We ran r²SCAN on HSE06 geometries on Ru on Al's site in wurtzite AlN in P63mc (charge -2, spin 3/2, about C3v symmetry) and found that its integrated spin density summed over all Al sites is 0.23 electrons, its integrated spin density summed over all N sites is 0.56 electrons and its integrated spin density summed over all Ru sites is 2.21 electrons.

We ran HSE06 on the Ca(Al)–Si(Al) pair in α-Al2O3 (spin-1/2 center with charge +1 and roughly C1 symmetry) and found that its integrated spin density summed over all Al sites is -0.02 electrons, its integrated spin density summed over all Ca sites is 0.01 electrons, its integrated spin density summed over all O sites is 1.00 electrons and its integrated spin density summed over all Si sites is 0.00 electrons.